## Au2ZnGa2 [P-3m1]
hybrid DFT (HSE06) results
computed E_gap: 0.0 eV

## monoclinic Ca2Al3InO8 [Pm, monoclinic]
hybrid DFT (HSE06) results
computed E_gap: 5.2 eV

## orthorhombic BaMgO2 [Cmcm, orthorhombic]
DFT (r2SCAN) results
computed E_gap: 3.7 eV

## PdO2 [P-3m1], on the lattice of NiO2
LDA (VWN) results
computed E_gap: 1.1 eV